Simulation summary

| Compound | Space group | Case | Theory | E(ε) − E(0) [meV per atom] | Average in-plane stress (tensile positive) [GPa] |
|---|---|---|---|---|---|
| AlInAsSb | P3m1 | biaxially strained by +1.5% in the (10-10) plane, cell otherwise fixed | DFT-LDA | 5.105 | 1.910 |
| PbSnSi6 | R3m | -1% (0001) biaxial strain | GFN1-xTB (tight binding) | 1.911 | -1.277 |